When intermetallic Ta₂Mn₃Os in R3̄m, No. 166 is calculated with DFT (r2SCAN), the states at Fermi level with spin-orbit coupling is 0.81 per eV per atom and the cohesive energy with spin-orbit coupling is 5.62 eV/atom.
We ran DFT (r2SCAN) on intermetallic Fe₂NiIr in Cmmm, No. 65 and found that its states at Fermi level with spin-orbit coupling is 0.62 per eV per atom and its cohesive energy with spin-orbit coupling is 5.14 eV/atom.
We ran DFT (r2SCAN) on GeNiTe in Pmn2₁, No. 31 and found that its states at Fermi level with spin-orbit coupling is 0.40 per eV per atom.
When intermetallic HfIrPdIn in F4̄3m, No. 216 is calculated with DFT (r2SCAN), the states at Fermi level with spin-orbit coupling is 0.55 per eV per atom.
When Ta2Ru5Rh in Pbam is calculated with DFT (r2SCAN), the states at Fermi level with spin-orbit coupling is 0.99 per eV per atom and the cohesive energy with spin-orbit coupling is 6.63 eV/atom.
When LaWN₃ (lanthanum tungsten nitride) in Amm2, No. 38 is calculated with DFT (r2SCAN), the states at Fermi level with spin-orbit coupling is 0.06 per eV per atom and the cohesive energy with spin-orbit coupling is 6.36 eV/atom.
We ran r²SCAN+rVV10 on BrI₅Nb in Cm, No. 8 and found that its states at Fermi level with spin-orbit coupling is 0.09 per eV per atom.
When As₂Bi₃La₆Te in C2/m, No. 12 is calculated with r²SCAN+rVV10, the states at Fermi level with spin-orbit coupling is 0.25 per eV per atom.
When ReCl₅ (rhenium chloride) in P2₁/c, No. 14 is calculated with r²SCAN+rVV10, the states at Fermi level with spin-orbit coupling is 0.45 per eV per atom.
When intermetallic Pd₇Bi₃ in C2/m, No. 12 is calculated with DFT (r2SCAN), the states at Fermi level with spin-orbit coupling is 0.52 per eV per atom.
When intermetallic Ag₄Au₃Ga in Immm, No. 71 is calculated with DFT (r2SCAN), the states at Fermi level with spin-orbit coupling is 0.28 per eV per atom.
We ran DFT (r2SCAN) on O₂Sb₂Sc₃ in C2/m, No. 12 and found that its states at Fermi level with spin-orbit coupling is 0.15 per eV per atom.
We ran DFT (r2SCAN) on Mg6PtIn3 in Pnnm and found that its states at Fermi level with spin-orbit coupling is 0.33 per eV per atom.
When Pd3Pt3B2 in Cmcm is calculated with DFT (r2SCAN), the states at Fermi level with spin-orbit coupling is 0.42 per eV per atom.
We ran DFT (r2SCAN) on Ba₄LaPt₃O₁₂ (barium lanthanum platinum oxide) in C2/m, No. 12 and found that its states at Fermi level with spin-orbit coupling is 0.36 per eV per atom.
We ran DFT (r2SCAN) on intermetallic Cr₂FePt₉ in P4/mmm, No. 123 and found that its states at Fermi level with spin-orbit coupling is 1.02 per eV per atom and its cohesive energy with spin-orbit coupling is 5.13 eV/atom.
We ran DFT (r2SCAN) on intermetallic Gd₂Pd₃PtSn₂ in P3m1, No. 156 and found that its states at Fermi level with spin-orbit coupling is 0.48 per eV per atom.
We ran DFT (r2SCAN) on intermetallic La₂IrPd in Amm2, No. 38 and found that its states at Fermi level with spin-orbit coupling is 0.55 per eV per atom.
We ran DFT (r2SCAN) on Sr₂Ir₃ZnSb₄ (strontium iridium zinc antimonide) in P4̄m2, No. 115 and found that its states at Fermi level with spin-orbit coupling is 0.46 per eV per atom.
When La₄Sn₂O (lanthanum tin oxide) in I4/mmm, No. 139 is calculated with DFT (r2SCAN), the states at Fermi level with spin-orbit coupling is 0.46 per eV per atom.
When intermetallic Sr₈InSn₂ in C2/m, No. 12 is calculated with DFT (r2SCAN), the states at Fermi level with spin-orbit coupling is 0.36 per eV per atom.
We ran DFT (r2SCAN) on intermetallic Fe₄Ni₅Pt₃ in P1̄, No. 2 and found that its states at Fermi level with spin-orbit coupling is 0.75 per eV per atom and its cohesive energy with spin-orbit coupling is 4.88 eV/atom.
When TaMoRhPt in Pmmm is calculated with DFT (r2SCAN), the states at Fermi level with spin-orbit coupling is 0.45 per eV per atom.
We ran DFT (r2SCAN) on intermetallic Ca₃Rh₄Sn₁₃ in Pm3̄n, No. 223 and found that its states at Fermi level with spin-orbit coupling is 0.48 per eV per atom.